optB86b-vdW predicts that DyBr2Cl in C2/m (remark: 4f moments left out) has a net sheet magnetisation of a free-standing layer of 0 μB per nm².